First-principles data

With HISS, we obtain for MoNiCu (No. 187) a D(E) averaged from about 0.2 eV below to about 0.2 eV above EF of 0.276 states/eV per atom and an average vF of 6.177 10⁵ m/s.

With r²SCAN, we obtain for Ba2AuCu(010) (No. 38) (6.8 Å thick) (remark: doubtful) a D(E) averaged from about 0.2 eV below to about 0.2 eV above EF of 0.814 states/eV per atom.

With PBEsol, we obtain for the (11-20) surface of MnFe2Ni (R-3m) (3.6 Å film) (remark: doubtful) a D(E) averaged from about 0.2 eV below to about 0.2 eV above EF of 1.010 states/eV per atom, a spin polarization around the Fermi energy of -46.19 % and a maximum site-projected spin moment of 3.511 Bohr magnetons.

Calculations on TiNi4Al5 (No. 123) with r²SCAN+rVV10 yield a D(E) averaged from about 0.2 eV below to about 0.2 eV above EF of 0.471 states/eV per atom.